CoPtNi in P3m1, +1.5% biaxial strain in the (11-20) plane
functional: DFT-PBEsol
volume: 12.5 Å³/atom

SrCd6Zn4 in P-6m2
functional: DFT-PBEsol
remark: without LO-TO splitting
highest zone-center phonon frequency: 168 cm-1